DFT results

With harmonic transition-state theory on optB88-vdW//rev-vdW-DF2, we obtain for the reaction RuCl4* + SiH3* → RuCl3* + SiH3Cl* on Ru(0001) (remark: the same calculation in rev-vdW-DF2 missed its lab check on barriers; only an estimate, as no saddle converged; a reactant or product has no intact minimum; further bonds break past the saddle) a log10 of the forward rate constant in s⁻¹ at 200 °C, per site at unit coverages of -0.6, a log10 of the forward rate constant in s⁻¹ at 300 °C, per site at unit coverages of 1.8 and a log10 of the forward rate constant in s⁻¹ at 400 °C, per site at unit coverages of 3.5. With harmonic transition-state theory on r2SCAN+rVV10//rev-vdW-DF2, we obtain for the reaction Mo((CH3)3CN)2(N(CH3)2)2* → Mo((CH3)3CN)(N(CH3)2)2* + (CH3)3CN* on Mo(110) precovered with 2.3 (CH3)3CN per nm² (cell cross-section 1.75 nm^2) (remark: the same calculation in rev-vdW-DF2 missed its lab check on clean surfaces' barriers; may be too fast, as any rise to the separated fragments isn't counted) a log₁₀ of the forward rate constant k_f (s⁻¹) at 200 °C of 4.0, a log₁₀ of the forward rate constant k_f (s⁻¹) at 300 °C of 5.5, a log₁₀ of the forward rate constant k_f (s⁻¹) at 400 °C of 6.5 and a log10(reaction probability per collision from the gas) at 300 °C, site blocking by the layer ignored of -0.2. With harmonic transition-state theory on rev-vdW-DF2, we obtain for the decomposition of surface-bound CH3NCH to surface-bound CH3NC and hydrogen adatom on Rh(111) (remark: this method missed its lab check on barriers) a log₁₀ of the forward rate constant k_f (s⁻¹) at 200 °C of 6.7, a log₁₀ of the forward rate constant k_f (s⁻¹) at 300 °C of 7.9, a log₁₀ of the forward rate constant k_f (s⁻¹) at 400 °C of 8.8 and a lg(k_rev/s⁻¹) at 300 °C, site-normalised, unit coverages of 5.2.